Simulation summary

| Crystal | Symmetry | Theory | Plasma frequency [eV] | Rms Fermi velocity [×10⁵ m/s] | Resistivity times mean free path [×10⁻¹⁶ Ω m²] | Lowest plasma frequency [eV] | Highest plasma frequency [eV] | Resistivity times mean free path along best axis [×10⁻¹⁶ Ω m²] |
|---|---|---|---|---|---|---|---|---|
| VNiPd | Pmmm | r²SCAN | 2.46 | 2.06 | 19.0 | 1.71 | 2.97 | 14.4 |